First-principles data

When the reaction Ti(CH3CH(CH3)O)4(g) + 3/2 [AlI3]2(g) + 5/2 H2(g) → Al3Ti(s) + 4 CH3C(CH3)O(g) + 9 HI(g) is calculated with ωB97M(2) with measured sublimation enthalpies and rev-vdW-DF2's formation energy of the solid (remark: the same calculation in ωB97M-V missed its lab check), the enthalpy of reaction at 298 K is 15.07 eV.